Calculated properties

Task: estimate the MACE-MPA-0 (machine-learned potential) result for the (110) surface of CoNiCu₂ [Pmmm] (4.1 Å thick film).
Answer: surface energy σ 1.6 J m-2

Task: estimate the PET-OMat-S (machine-learned potential) result for the W_Ti defect in HfZrTiN₃ [P3m1] (1-in-4 replacement).
Answer: substitution energy E_sub 3.3 eV

Task: estimate the DFT (PBEsol) result for the (112̄0) surface of GaAlNP [P3m1] (7.0 Å thick film).
Answer: ionization energy 5.4 eV

Q: What does LAK give for the (010) surface of Ga₂AlAs₂Sb [Imm2] (4.1 Å thick film)?
A: The EA is 3.7 eV.

Q: What does r2SCAN+D3(BJ)-ATM give for the (112̄0) surface of KCaCO₃F [P6̄m2] (5.2 Å thick film)?
A: The ionization energy is 6.0 eV.

Task: estimate the DFT-LDA result for NbSnSeS₃ [Pm] (remark: doubtful: it includes the strain energy of another functional's geometry).
Answer: NbSnS₄–NbSnSe₄ mixing energy (P2/m endmembers as reference) -0.482 meV per atom

Task: estimate the GFN1-xTB (tight binding) result for the Se_S defect (next to 3 Mo) in ZrMoS₄ [P6̄m2] (1-in-16 replacement) (remark: doubtful: it relaxed to a cell whose proportions differ from the given one's by over 8%).
Answer: DOS within ~0.4 eV of EF 0.266 states/eV per atom

Task: estimate the DFT (PBEsol) result for PbCdSe₂ [R3̄m].
Answer: formation energy per atom -0.5 eV atom⁻¹

Task: estimate the DFT (PBEsol) result for TaCu [R3̄m].
Answer: DOS within ~0.2 eV of EF 0.757 states/eV per atom and mean Fermi speed 5.412 10⁵ m/s

Q: What does SCAN give for a sheet of BiSb₃O₂S₄ (remark: doubtful)?
A: The EA is 3.6 eV.

Task: estimate the HSE06@PBE result for the (110) surface of chalcopyrite silver gallium sulfide (7.9 Å thick film).
Answer: calculated Eg 2.9 eV
Measurements on bulk AgGaS2 (I-42d) find a band gap of 2.56 eV.

Task: estimate the DFT (PBE) result for a neutral Li vacancy in NaLiClBr [R3m] (28-atom cell, from the pure elements).
Answer: E_f 4.1 eV

Task: estimate the PET-OMat-S (machine-learned potential) result for the (110) surface of 3C-silicon carbide (film thickness: 4.6 Å, termination: H).
Answer: γ (relative to bulk and molecular H₂) -0.203 J m-2

Task: estimate the revPBE result for the neutral V_Al defect (next to 4 Al and 3 Rh) in Rh₂Al₅ [P6₃/mmc] (simulation box of 28 atoms).
Answer: DOS within ~0.4 eV of EF 0.319 states/eV per atom

Task: estimate the DFT (PBE) result for a sheet of SbNbSe₄ [P2/m] (layer count 1).
Answer: calculated Eg 0.0 eV

Task: estimate the DFT (PBEsol) result for the (100) surface of RuCoGeSi [P2₁] (13.9 Å thick film).
Answer: net spin moment 0.1 μ_B/atom